Ag2InAlTe4 [I-4] (carriers: electrons) was studied in a calculation of masses (PBEsol's bands fitted to HSE06's, with spin-orbit coupling), where its m$_e$* (HSE06, lightest direction) equals 0.13 m₀, its largest principal electron effective mass (HSE06) equals 0.13 m₀, its electron density-of-states effective mass (HSE06) equals 0.12 m₀, its assured DOS mass m$_d$* for electrons from HSE06 equals 0.12 m₀, its electron Fermi-surface complexity factor calculated with the HSE06 hybrid functional equals 0.9 and its assured N$_v$*K* for electrons (HSE06) equals 0.9.